DFT results

r2SCAN+D3(BJ)-ATM gives cubic CaH<sub>6</sub>IrNa [F-43m] a calculated largest energy gap near the Fermi level of 3.841 eV and a calculated electronic gap between occupied and empty levels of 3.841 eV.

PBEsol predicts that triclinic ordered AgSn<sub>1.5</sub>Si<sub>0.5</sub>As<sub>3</sub> [P1] has a mean atomic volume of 25.9 Å³ per atom.